Compound & Space group & Theory & Result \\
\hline
CsHgBr2F & P21/m & r²SCAN+rVV10 & electrons per atom (filled shells, Cs 5p) 6.0; band centre from the valence band top (filled shells, Cs 5p) -6.28 eV; electrons per atom (filled shells, Hg 5d) 9.9; band centre from the valence band top (filled shells, Hg 5d) -5.45 eV; electrons per atom (filled shells, Br 4p) 5.6; band centre from the valence band top (filled shells, Br 4p) -1.38 eV \\
orthorhombic vanadium chromium silicide V$_3$Cr$_3$Si$_2$ & Pmm2 & r²SCAN & states at the Fermi level per eV per atom of its element (V 3d) 0.50; states at the Fermi level per eV per atom of its element (Cr 3d) 0.51; states at the Fermi level per eV per atom of its element (Si 3p) 0.063 \\